DFT results

crystal, symmetry, theory, result
Sr3ScSn2O9, P-3m1, r2SCAN, average Bader volume per Sr atom 17.0 Å3; average Bader volume per Sc atom 7.8 Å3; average Bader volume per Sn atom 9.2 Å3; average Bader volume per O atom 14.0 Å3
CrMnFe, P3̄m1, r2SCAN, average Bader volume per Cr atom 12.4 Å3; average Bader volume per Mn atom 12.5 Å3; average Bader volume per Fe atom 12.9 Å3
Sr₃Ir₂O₉, R3̄c, r2SCAN, average Bader volume per Sr atom 16.2 Å3; average Bader volume per Ir atom 10.6 Å3; average Bader volume per O atom 12.5 Å3
Ti₂SbS, R3m, r2SCAN, average Bader volume per Ti atom 10.8 Å3; average Bader volume per Sb atom 28.7 Å3; average Bader volume per S atom 20.7 Å3
Nb₂Br₈Cl, P1̄, r2SCAN+rVV10, average Bader volume per Nb atom 12.7 Å3; average Bader volume per Br atom 36.0 Å3; average Bader volume per Cl atom 28.3 Å3
La₂ZnGe₃, Fmmm, r2SCAN, average Bader volume per La atom 23.7 Å3; average Bader volume per Zn atom 18.6 Å3; average Bader volume per Ge atom 24.3 Å3
Ni₈Ge₂As, C2/m, r2SCAN, average Bader volume per Ni atom 11.0 Å3; average Bader volume per Ge atom 12.6 Å3; average Bader volume per As atom 13.9 Å3
Sr₂Au₄Ga₃Ge, P4̄m2, r2SCAN, average Bader volume per Sr atom 18.9 Å3; average Bader volume per Au atom 26.7 Å3; average Bader volume per Ga atom 16.8 Å3; average Bader volume per Ge atom 19.6 Å3